{"compound": "hydroxylated wurtzite ZnO(0001) surface with 5.6 OH per nm² in bridge sites", "system": "intact adsorbed H2O, coverage 0.92 per nm²", "method": "r2SCAN on r2SCAN+rVV10 geometries", "remark": "the slab has an unscreened polarization field; a bond of the surface opens", "ΔE_vac relative to the adsorbate-free surface [eV]": 0.98}
{"compound": "uncovered (100) face of Si0.5Ge0.5, reconstructed into asymmetric dimers with primitive (2×2) periodicity", "system": "reacted RuO4 (split into ORu (on Ge and Si), 2 × O (on Ge and Si) and O (on Si)), coverage 0.82 per nm²", "method": "r2SCAN on r2SCAN+rVV10 geometries", "remark": "one random arrangement of the alloy; other products may be lower", "ΔE_vac relative to the adsorbate-free surface [eV]": 0.09}
{"compound": "bare anatase TiO2(101)", "system": "intact adsorbed InMe3, coverage 0.86 per nm²", "method": "r2SCAN on r2SCAN+rVV10 geometries", "ΔE_vac relative to the adsorbate-free surface [eV]": -0.07}
{"compound": "chlorinated α-Al2O3(0001), with 5.1 terminal Cl and 5.1 bridging OH per nm²", "system": "adsorbed product of the step O-H* + Hf(NEtMe)4 → O-Hf(NEtMe)3* + HNEtMe, coverage 0.73 per nm²", "method": "r2SCAN on r2SCAN+rVV10 geometries", "remark": "the product may have lower forms", "ΔE_vac relative to the adsorbate-free surface [eV]": -1.83}
{"compound": "pristine (001) facet of m-HfO2", "system": "reacted trisilylamine (split into H8NSi3 (on Hf and O) and H (on Hf)), coverage 0.95 per nm²", "method": "r2SCAN on r2SCAN+rVV10 geometries", "remark": "the surface is metastable, as it has a lower form; other products may be lower", "ΔE_vac relative to the adsorbate-free surface [eV]": -0.21}
{"compound": "AlN(10-10) with one OH adsorbed at each top-layer Al site and one H at each top-layer N site", "system": "adsorbed product of the step O-H* + Si2Cl6 → O-Si(SiCl3)Cl2* + HCl (SiCl3 = trichlorosilyl), coverage 1.08 per nm²", "method": "r2SCAN on r2SCAN+rVV10 geometries", "remark": "the surface is metastable, as it has a lower form; the product may have lower forms", "ΔE_vac relative to the adsorbate-free surface [eV]": 0.54}
{"compound": "pristine (-111) facet of m-ZrO2", "system": "intact adsorbed Ti(NMe2)4, coverage 0.75 per nm²", "method": "r2SCAN on r2SCAN+rVV10 geometries", "ΔE_vac relative to the adsorbate-free surface [eV]": -0.70}
{"compound": "β-Si3N4(0001) with 6.0 OH and 6.0 NH per nm²", "system": "intact adsorbed GaEt3, coverage 0.67 per nm²", "method": "r2SCAN on r2SCAN+rVV10 geometries", "remark": "the surface is metastable, as it has a lower form", "ΔE_vac relative to the adsorbate-free surface [eV]": 0.00}